tetragonal O5SiSr3 (P4/ncc) was studied in HSE, where its calculated least direct gap equals 5.59 eV and its calculated band gap with spin-orbit coupling equals 5.56 eV. tetragonal Al2S4Te (I4/m) was studied in HSE, where its calculated least direct gap equals 2.93 eV. Within HSE, spinel Fe2O4Ti (Fd-3m) is found to have a calculated least direct gap of 2.93 eV, a density of 4.81 g/cm³ and an energy above competing phases of 12 meV/atom. In experiments on it, the band gap is 2.12 eV and the density is 4.8 g/cm³ (ulvospinel, inverse spinel, approximate). Within HSE, tetragonal Au4BaO8Sr (I-4) is found to have a calculated least direct gap of 3.18 eV and a calculated band gap with spin-orbit coupling of 3.06 eV.